When Rb6TeSe5 (No. 157) is calculated with rMGGAC, the median ħω of optical transitions is 6.881 eV.
When BaPt2CuAgAu (No. 66) (periodic 1/1 multilayer) is calculated with HSE06, the average DOS within approximately ±0.4 eV of the Fermi level is 0.255 states/eV per atom.